Simulation summary

| Formula | Case | Method | Remark | Length of the diffusive jump over the energy barrier [Å] | Maximum net host-atom displacement Δr_max for the jump [Å] | Saddle-point energy of that single hop relative to its higher-energy endpoint (lower-precision settings) [eV] | Barrier height of that single hop above the lower of its two minima, at coarser numerical settings [eV] |
|---|---|---|---|---|---|---|---|
| amorphous Si₄₀O₇₀ (SiOₓ, x = 1.75) | one NH3 molecule, at one cell's bottleneck, in a ring of 10 Si and 9 O atoms, centred 1.86 Å from the nearest atom of the undisturbed glass, closest contact H to O 2.09 Å | r2SCAN+rVV10 | the glass is a bond-switching model; a lower path may be missing | 2.1 | 0.7 | 0.07 | 0.84 |